DFT results

1. 4H-SiC, F_i–O_i pair, 4H phase, 0 charge state, spin-1/2 state, near-Cs symmetry: HSE06 hybrid DFT (remark: this charge is never the stable one) N↑ − N↓ summed over all C atoms 0.80 electrons, N↑ − N↓ summed over all F atoms 0.04 electrons, N↑ − N↓ summed over all O atoms 0.06 electrons, N↑ − N↓ summed over all Si atoms 0.10 electrons
2. hydroxylated α-quartz SiO2(0001) with 9.7 geminal silanols per nm², etch step (*O)2SiF2 + HCOOH(g) → (*O)SiF2(OCHO) + *OH (HCOOH breaking the Si-O back bond), 1.44 nm² supercell: ωB97M-V//r²SCAN+rVV10 with a CCSD(T) cluster correction (remark: not checked against measurements) binding energy of the reactant on the surface before reaction (negative if bound) -0.70 eV, energy of reaction, separated reactants to product 0.65 eV
3. monoclinic HfO2 in P21/c, P on Hf's site, charge +1, C1 symmetry: PBEsol at r²SCAN's lattice average distance between the defect P atom and 4 neighboring O atoms 1.575 Å
4. Si(001)-(2×1):H at an in-plane strain of −3.0%, neutral As atom on Si's site, 2.22 nm² supercell: rev-vdW-DF2//r²SCAN+rVV10 (remark: r2SCAN+rVV10 missed its lab check) segregation energy from the ninth to the sixth atomic layer, negative if favourable 0.01 eV, segregation energy from the ninth atomic layer to the top atomic layer, with that site's H gone to the gas as ½ H2 (negative if favourable) -0.84 eV
5. periclase (MgO), In_Mg–V_Mg pair, lowest-energy state along the hop path: DFT (PBEsol) (remark: a rival form or path lies close; not checked against measurements) min eig(P_ij), elastic dipole tensor, q = -1, E_F − E_VBM = 0 (positive for expansion) 6.7 eV, elastic dipole P_mid (intermediate eigenvalue, positive for outward expansion of the crystal), charge -1, E_F = VBM 8.5 eV, highest elastic dipole principal value for the defect with charge -1, Fermi level at the top of the valence band (expansion positive) 8.6 eV
6. clean (110) surface of molybdenum, reaction CHO2* → H* + CO2 at a full inhibitor layer of HCOOH (bound by HCOOH → CHO2* + ½ H2; 7.2 per nm²), surface cell area 1.54 nm²: transition-state theory on r²SCAN+rVV10 (remark: this method missed its lab check on layers' densities and losses) Arrhenius desorption energy E_des of the gaseous product, T = 250 °C 1.29 eV, log10 of the prefactor of desorption of the gaseous product in s⁻¹ at 250 °C 17.0, log10 of the rate coefficient for desorption of the gaseous product in s⁻¹ at 250 °C 4.5
7. amorphous Ga2O3, O atom (bonded to 3 Ga at 1.84 to 1.92 Å) (the 2nd highest in coupling of 3 such), defect-free, quenched sample 4: r2SCAN meta-GGA (remark: such values missed their lab check; a learned potential made the glass) electric quadrupole coupling constant C_Q of the O-17 nucleus 4.04 MHz, electric field gradient asymmetry parameter 0.44
8. one B atom replacing one Si atom 0.5 Å under the Si-terminated (112) face of MoSi2 in its tetragonal form: BEEF-vdW on rescaled rev-vdW-DF2 geometries (remark: the same calculation in rev-vdW-DF2 missed its lab check on pure metals) substitution energy of B for Si (B referenced to gas-phase BH3 minus 3/2 H2, Si to solid Si) -0.22 eV, segregation energy relative to the equivalent site 4.4 Å below the surface (negative if this site is favored) -1.15 eV
9. corundum (Al2O3), C_O–Mg_Al pair, charge +1, C1 symmetry, local vibrational mode: the only one: HSE06 at r²SCAN's lattice (remark: its lab check passed, but had no case like this; may lie within the host's longitudinal optical band) harmonic frequency 941 1/cm
10. H-covered Ru(0001) (θ = 1 ML, fcc sites), N atom (bonded to 2 H and N, and to Ru of the surface) of intact adsorbed N2H4, at a coverage of 0.99/nm²: PBEsol ΔSCF on r²SCAN+rVV10 geometries (remark: not checked against measurements) vacuum-referenced N 1s binding-energy shift (work function of the adsorbate-free surface added) vs. gas-phase N2H4 (N bonded to 2 H and N) -0.58 eV
11. a-InGaZnO4 model prepared by cooling at 3 K/ps, In atom (neighbours O at 2.12, 2.12, 2.16, 2.16, 2.18 and 2.57 Å; nearest metal Ga at 2.86 Å; 4.51 Å from the defect) at an O vacancy (charge +1; the missing O was bonded to 1 In, 1 Ga and 2 Zn; nearest metals Ga at 1.9 Å, Zn at 2.0 Å, Zn at 2.3 Å, In at 2.5 Å and Zn at 3.0 Å): LAK on r²SCAN geometries (remark: a learned potential made the glass; this form is never the stable one in HSE06) s-orbital spin population in the atom's PAW sphere 0.003 electrons, p-projected spin density integrated over the atomic PAW sphere 0.001 electrons, d-orbital spin population in the atom's PAW sphere 0.000 electrons
12. a-In-Zn-O (cation ratio In:Zn = 1:1), Zn atom (bonded to 4 O; 3.73 Å from the defect) at interstitial H (charge -1; as a hydroxyl; nearest metals Zn at 2.5 Å, Zn at 2.6 Å, Zn at 2.7 Å, In at 2.8 Å and Zn at 3.0 Å): LAK on r²SCAN geometries (remark: such values missed their lab check; a learned potential made the glass; it may ionize in a larger cell; metals trap two of the electrons, and in HSE06 such forms are almost never as stable as charge +1; includes a lasting rearrangement of the glass) ⁶⁷Zn quadrupole coupling C_Q (eQV_zz/h) 26.0 MHz
13. a-In–Ga–Zn–O with cation ratio In:Ga:Zn = 1:1:2, Ga atom (bonded to 4 O at 1.82 to 1.87 Å) (the lower in coupling of 2 such), no defects, quench #6: r2SCAN meta-GGA (remark: such values missed their lab check; a learned potential made the glass) gallium-71 quadrupolar coupling C_Q -6.1 MHz, electric field gradient asymmetry parameter 0.33
14. adsorbate-free CoSi2(111) cut to expose an intact Si-Co-Si sandwich layer, N atom (bonded to 2 C and Zr) of intact adsorbed Zr(NEtMe)4, at a coverage of 0.91/nm²: PBEsol ΔSCF on r²SCAN+rVV10 geometries (remark: not checked against measurements; the hole is probably overscreened in this small cell) core-level N 1s binding-energy shift (relative to N bonded to 2 C and Zr in gaseous Zr(NEtMe)4, after adding the adsorbate-free surface's work function) 0.53 eV
15. hexagonal Ba3Al5 in P6_3/mmc, #194, r²SCAN geometry: r²SCAN + Boltzmann transport with a constant mean free path (remark: this method missed its lab check; the mean Hall coefficient's sign depends on the scattering that is assumed) low-field Hall coefficient R_0 for H ∥ a at T = 295 K 5.25 ×10⁻¹⁰ m³/C, initial slope dρ_H/dB of the ordinary Hall resistivity at 295 K for B ∥ c (negative if electron-like) -0.688 ×10⁻¹⁰ m³/C, ordinary Hall coefficient R_0 in the weak-field limit at 295 K, averaged over directions (negative for electron-like carriers) 3.27 ×10⁻¹⁰ m³/C
16. gaseous Ru(NMe2), name: (dimethylamido)ruthenium: binary-encounter-Bethe (BEB) theory on Hartree-Fock orbitals with an ωB97M-V threshold (remark: not checked against measurements; its ionization threshold is unsure; Hartree-Fock's electronic state may differ from DFT's) maximum total electron ionization cross section σ_max 14.9 Å², electron impact energy at maximum σ_ion 72 eV